DFT results

CsSnClIBr (space group Pmmm, No. 47), 1 + 1 superlattice
functional: PBEsol
mean interatomic distance between bromine and its 2 nearest neighbouring atoms: 3.051 Å